When the (11-20) AlGaMgO4 surface in R3m (t_film = 6.3 Å) is calculated with PBEsol, the E_vac − E_VBM is 6.2 eV.